Ru-1212 (Ru-1212) [P4/mmm, tetragonal], Mössbauer signal from 155Gd nuclei by r²SCAN => isomer shift against a source in SmPd3 (Gd) 0.56 mm/s, quadrupole coupling (Gd) -2.56 mm/s, field gradient Vzz (Gd) -5.81 ×10²¹ V/m², field gradient's asymmetry (Gd) 0.00